DFT results

Formula	Symmetry	Case	Functional	Remark	Result
gas-phase EI fragmentation pathway Ni(CO)2(PH3) + e⁻ → [Ni(CO)2]⁺ + PH3 + 2e⁻	-	-	B2GP-PLYP-D3(BJ)//ωB97X-D3(BJ)	not checked against measurements; the double hybrid and the other functionals disagree	0 K thermochemical threshold energy 10.46 eV
H⁻ production by DEA to gas-phase BH(AsH3) with B(AsH3) as the neutral fragment	-	-	PBE0-D3(BJ)//ωB97X-D3(BJ)	not checked against measurements; a ground state's spin is unsure; a species has a lower, rearranged form; the neutral has a lower form	0 K thermochemical threshold energy 3.13 eV
GaN(10-10) + 12.2 F/nm² (adsorbed on the bare surface)	-	reaction HF(g) → F(surface) + 1/2 H2(g), in-plane supercell area: 0.99 nm2	r2SCAN+rVV10	not checked against measurements; a rebuilt layer, which a real surface needn't reach	mean reaction energy between zero coverage and this coverage -0.45 eV
bulk polar (Pca21) Hf0.5Zr0.5O2	-	ordered alloy, stress-free	HSE06 on r2SCAN+rVV10 geometries	not checked against measurements	calculated E_gap 5.8 eV
interstitial O at the (211) twin boundary in C11b MoSi2	-	one solute atom per 0.85 nm²	RPBE	not checked against measurements	Δ(2γ_int) per solute atom in the Rice-Wang model, solute at its most stable site on either fracture surface (negative = embrittling) -3.00 eV
2H-WSe2	-	complex formed by N on the Se site and P on the Se site (NSe–PSe), 2H polytype, at the measured lattice, charge 0, atom: W with 1 N at 1.98 Å, 1 P at 2.43 Å and 4 Se at 2.55 to 2.58 Å, 2.0 Å from the defect	r2SCAN ΔSCF	such values missed their lab check, which had only other elements	ΔBE(W 4f) vs. defect-free bulk -0.01 eV; W 4f initial-state CLS vs. defect-free bulk 0.00 eV; final-state term of the W 4f CLS (referenced to the defect-free bulk) -0.01 eV
single interstitial Zn atom in a-InGaZnO4	-	charge q = +2, EF − E_VBM = Eg/2, mean of the per-cell minimum-energy sites	r2SCAN+rVV10 on r2SCAN geometries	not checked against measurements; a learned potential made the glass	insertion energy relative to bulk Zn -2.74 eV; solution energy relative to a free Zn atom -4.43 eV
N DB with two Si back bonds near the Si3N4/GaN interfaces on the polar faces	-	2.4 Å into the amorphous Si3N4 from interface 2, the N face, (000-1), of GaN against Si3N4, total charge +1, reaction: N-H + H on an anion → bare N + H2	HISS + transition-state theory with a kT/h prefactor	one path at one site in one model; not checked against measurements	log10(k_forward [s⁻¹]), ZPE included, at 125 °C -26.2; log10(k_forward [s⁻¹]), ZPE included, at 400 °C -10.0
amorphous SiO2 surface bearing 4.1 OH per square nanometre	-	etch step (*O)2Si(OH)2 + H2O(g) → (*O)Si(OH)3 + *OH (H2O breaking the Si-O back bond), site with one Si atom initially bonded to four O atoms (1.60, 1.63, 1.64, 1.64 Å), 1.45 nm² surface cell	r2SCAN+rVV10	not checked against measurements; one patch of a glass that a learned potential made; one site of one small amorphous model; the surface is metastable, as it has a lower form	adsorption energy of the reactant in the initial state, negative when bound -0.63 eV
Ni3S2	R32	cell and coordinates from the r²SCAN meta-GGA	HSE06 + Boltzmann transport with a constant mean free path	the same calculation in r2SCAN missed its lab check	low-field ordinary Hall constant at 295 K for a field applied along the a direction (positive if hole-like) -1.24 ×10⁻¹⁰ m³/C; ordinary part of the weak-field Hall coefficient at 295 K for H//c (RH < 0 if electron-like) -1.44 ×10⁻¹⁰ m³/C; ordinary Hall coefficient R0 in the weak-field limit at 295 K, averaged over directions (negative for electron-like carriers) -1.30 ×10⁻¹⁰ m³/C
the aqueous equilibrium [Ga(H2O)6]³⁺ + CH4N2S ⇌ [Ga(CH4N2S)(H2O)5]³⁺ + H2O	-	ligand, in any protonation state: thiourea	ωB97M-V/SMD//B3LYP-D4 with 12 explicit outer waters	this method missed its lab check; the method's mean absolute error on like measurements is 1.8 log units; a structure keeps a stray imaginary mode	log10 of the complex formation constant at 25 °C -2.4; ΔrG⦵(25 °C) 13.6 kJ mol⁻¹
pair of neutral Ge and W atoms in vacuum	-	vs. Ecm, classical scattering on the repulsive part of V(r), lowest state found	scalar-relativistic r2SCAN	not checked against measurements	momentum transfer cross-section σmt at a collision energy of 100 eV 4.59 Å²; momentum transfer cross-section σmt at a collision energy of 300 eV 2.94 Å²; momentum transfer cross-section σmt at a collision energy of 1000 eV 1.66 Å²; momentum transfer cross-section σmt at a collision energy of 3000 eV 0.939 Å²
amorphous ternary oxide containing indium and gallium in a mole ratio of 3 to 1	-	O atom (bonded to 2 In and 1 Ga; 2.88 Å from the defect) at an O vacancy holding one H (charge -1; as H on metal; the missing O was bonded to 3 In and 1 Ga; nearest metals Ga at 1.6 Å, In at 2.3 Å, In at 2.6 Å, In at 3.0 Å and In at 3.6 Å)	r2SCAN meta-GGA	not checked against measurements; a learned potential made the glass; it may ionize in a larger cell; metals trap two of the electrons, and in HSE06 such forms are almost never as stable as charge +1; without the cell's charged background, about 0.2 eV higher per unit of positive charge; with the core hole its sign may differ	initial-state contribution to the O 1s binding energy shift from the average over O atoms in the defect-free film -0.03 eV; initial-state chemical shift of the O 1s XPS binding energy from the same atom's defect-free value -0.07 eV
AlN(10-10) clean surface	-	reaction AlCl3(g) → AlCl2* + Cl* (dissociative adsorption; AlCl2 goes to the N atom and Cl to the Al atom) at two bonded surface atoms (bare Al and bare N), 1.23 nm² simulation cell	r2SCAN+rVV10	this method missed its lab check on barriers	ΔE‡ (from the adsorbed state) 0.24 eV; ΔETS with reactants at infinite separation as reference -4.03 eV; reverse barrier height Eb,rev 0.35 eV
a-Al2O3 slab with 7.2 surface OH per nm²	-	reaction PhSH → SPh* + H* (by S-H scission; PhSH = benzenethiol), lateral cell area 1.11 nm², under 10 Pa of gas	transition-state theory on HSE06-D3(BJ)//r2SCAN+rVV10	r2SCAN+rVV10 missed its lab check on sticking probabilities; one patch of a glass that a learned potential made; the product can fall back, so it assumes a further step that takes 1 s; the slab has a lower form; with estimated vibrations	log10 of net reaction events per site per second at 150 °C, disregarding competing reactions -3.8; log10 of net reaction events per site per second at 250 °C, disregarding competing reactions -5.8; log10 of net reaction events per site per second at 350 °C, disregarding competing reactions -7.3; log10 of net reaction events per site per second at 450 °C, disregarding competing reactions -8.4
antipolar Pbca-Hf0.5Zr0.5O2 with 6.25% of the host cations replaced by lanthanum and 1.56% of the oxygen sites left vacant to compensate	-	fully relaxed, single Hf15Zr15La2O63 SQS	HSE06 on r2SCAN+rVV10 geometries	not checked against measurements	energy above the polar orthorhombic phase (Pca2_1) -3.3 meV per formula unit
polar orthorhombic (Pca21) Hf0.5Zr0.5O2 with Ce on 12.5% of the cation sites	-	fully relaxed, single Hf14Zr14Ce4O64 SQS	HSE06 hybrid DFT	not checked against measurements	calculated E_gap (counting any defect levels) 4.0 eV
C2H4* + O* → CH2CH* + OH* step on the (10-15) surface of Ru	-	-	rev-vdW-DF2	-	breaking C-H bond distance at the TS 1.52 Å; forming H-O bond distance at the TS 1.29 Å; abs(ν_imag) at the TS, rigid slab 1619 cm⁻¹; net Bader charge of the adsorbate at the transition state -0.92 e; ZPVE correction to the forward barrier height -0.14 eV
Mo(110), with half a layer of O in threefold hollows (2×1)	-	surface Mo atom (bonded to O, H and 10 Mo; 1.2 Å below the adsorbate-free surface's top heavy atom) beside the adsorbed product of the step MeOH → OMe* + H* (MeOH dissociates at a bond to H), coverage 0.89 per nm²	r2SCAN+rVV10	the product may have lower forms	molybdenum–oxygen bond length 2.03 Å; molybdenum–hydrogen bond length 2.05 Å; shortest Mo-Mo bond distance 2.61 Å; longest Mo–Mo bond length 3.18 Å
clean Cu(111)	-	reaction C4H10O3P* → C4H9* + HO3P* at a full inhibitor layer of butylphosphonic acid (bound by BuPO3H2 → PC4H10O3* + ½ H2; 5.4 per nm²), 1.48 nm² periodic slab model	r2SCAN+rVV10	a surface atom is also pulled from its site; other bonds change too	dTS(P–C) of the bond cleaved in the reaction 2.38 Å; lower limit of the transition-state imaginary frequency 65 cm⁻¹
Si(111), with one OH on each top Si atom	-	recoil ejection of Si(OH) from the surface, one run with Si(OH) recoiling as a unit at an initial 7.871 eV along the outward normal, bound to the surface by 3 Si–Si bonds, its Si starting 2.15 Å below the uppermost atom, 1.15 nm² supercell at 0 K	r2SCAN molecular dynamics	-	surface-normal KE of Si(OH) at 8.8 fs 6.99 eV; surface-normal KE of Si(OH) at 19.3 fs 4.76 eV; surface-normal KE of Si(OH) at 31.3 fs 2.76 eV; surface-normal KE of Si(OH) at 47.8 fs 1.89 eV; surface-normal KE of Si(OH) at 67.3 fs 1.40 eV; surface-normal KE of Si(OH) at 88.3 fs 1.05 eV
bare Cu(111) against SiOCH (modelled by methylated amorphous SiO2 with 2.8 Si-CH3 and 1.4 OH per nm²)	-	initial uptake of RuO4 after the inhibitor methanesulfonic acid (100 Pa; a full layer wherever it stays), p_precursor = 10 Pa	transition-state theory on optB88-vdW//r2SCAN+rVV10 (no better than guessing on published processes)	r2SCAN+rVV10 missed its lab check on sticking probabilities; first steps on ideal surfaces, not a film's selectivity; one patch of a glass that a learned potential made; the limits are for a further step that takes 1 s or no time; the slab may have a lower form; this approach missed its lab check on selectivity; uptake on Cu(111) is rough; uptake on SiOCH may be too low	lower bound on log10(r_uptake on Cu(111) / r_uptake on SiOCH) at 250 °C -1.3; log10(uptake rate on Cu(111) / uptake rate on SiOCH) at 250 °C, upper limit 0.4
reaction in water in which HF, acting with HCl, cleaves the Si–O bond of a Si(OSiH3)2(OH)-OSiH3 cluster used to model SiO2	-	associative mechanism, 3 additional explicit waters, preformed etchant complex at 1 mol/L	PBE0-D3(BJ)/SMD//B3LYP-D4	this method missed its lab check	Gibbs free energy of activation ΔG‡ at 25 °C for the greatest climb from the reactants or any previously reached minimum 72.5 kJ mol⁻¹; decadic logarithm of the Eyring–Polanyi rate per bond in s⁻¹ at 25 °C with the pre-formed etchant complex at 1 mol dm⁻³ 0.1
4H-SiC	-	complex formed by As on the Si site and O in an interstitial position (As_{Si}–O_{i}), 4H polytype, charge 0, spin 1/2, on the quasi-cubic site of Si, about C1 symmetry, nucleus: C with 4 Si at 1.89 Å, 3.51 Å from the atom with the most spin	r2SCAN on HSE06 geometries	this charge is never the stable one; probably depends on the cell's size	∫(ρ↑ − ρ↓) dV over the atom's Voronoi cell 0.006 electrons
an isolated pair of neutral Si and I atoms	-	lowest electronic state found, relative to the separate atoms	scalar-relativistic ωB97M-V	not checked against measurements	interaction energy at a separation of 0.25 Å 7873.5 eV; interaction energy at a separation of 0.3 Å 5255.9 eV; interaction energy at a separation of 0.35 Å 3629.0 eV; interaction energy at a separation of 0.4 Å 2556.9 eV; interaction energy at a separation of 0.45 Å 1853.2 eV; interaction energy at a separation of 0.5 Å 1382.4 eV
gas-phase reaction TaF5 + SiH4 → TaHF4 + SiH3F	-	-	PBE0-D3(BJ)	not checked against measurements	ΔH_rxn at 298 K 52.4 kJ mol⁻¹; entropy of reaction at 298 K and 1 bar 24 J/(mol K)
AlSb	F-43m	calcium replacing aluminum at the intrinsic stacking fault on the (111) plane, in the q = -1 charge state	r2SCAN (VASP)	-	calcium Bader net charge at the nearest site to the fault plane 1.4 e; d_min(Ca–Sb) at the site closest to the fault plane 2.973 Å; Ca off-site displacement (site nearest the fault plane) 0.08 Å; QTAIM charge of Ca at a site remote from the fault 1.4 e; d_min(Ca–Sb) far from the fault 2.962 Å; Ca off-site displacement (far from the fault plane) 0.04 Å
an O vacancy near the interface of orthorhombic Hf0.5Zr0.5O2(100) on amorphous SiO2	-	1.8 Å into the orthorhombic Hf0.5Zr0.5O2 from interface 2, at a site bonded to 1 Hf + 2 Zr	r2SCAN meta-GGA	one site in one model; the same calculation in HSE06 missed its lab check	effective correlation energy U (negative for negative-U behavior), charge state 0 0.86 eV; effective correlation energy U (negative for negative-U behavior), charge state -1 -0.06 eV
an O vacancy with added SH near the interface of amorphous SiO2 on amorphous InGaZnO4 (model 2)	-	1.2 Å into the amorphous InGaZnO4 from interface 1	HSE06 hybrid DFT	one site in one model; shallow levels aren't counted; the passivant doesn't stay bonded at the defect; includes a wider rearrangement of the stack	stable defect charge from VBM to CBM of amorphous InGaZnO4 1 e
amorphous In-Ga-Zn oxide (In:Ga:Zn = 3:1:1)	-	O atom (bonded to 3 In and 1 Zn; 3.36 Å from the defect) at an O vacancy (charge +2; the missing O was bonded to 2 In and 2 Zn; nearest metals In at 2.0 Å, Zn at 2.3 Å, Zn at 2.3 Å, In at 3.0 Å and Zn at 3.4 Å)	r2SCAN meta-GGA	such values missed their lab check; a learned potential made the glass; includes a lasting rearrangement of the glass	¹⁷O quadrupole coupling C_Q (eQV_zz/h) -2.41 MHz; quadrupole asymmetry parameter η 0.05
product complex of the gas-phase reaction MoCl5 + Si(OCH3)(OSiH3)3 → Mo(OSi(OSiH3)3)Cl4 + CH3Cl	-	doublet; second reactant: a molecular model of a methoxy group; surface modeled: silica	ωB97X-D3(BJ)	-	entropy minus the summed entropies of the isolated reactants, all at 1 bar and 298 K -215.1 J/(mol K); overall charge on the first reactant's atoms by Hirshfeld (stockholder) partitioning 0.07 e; total spin population on the atoms of the first reactant 1.01
Si2ON2	Cmc21	Ga on Si's site	r2SCAN with HSE06 band edges	an unsure finite-size correction; the host's gap may be too narrow; this method missed its lab check	E(1-/3-) - E_VBM 6.26 eV; E_CBM - E(1-/3-) 0.36 eV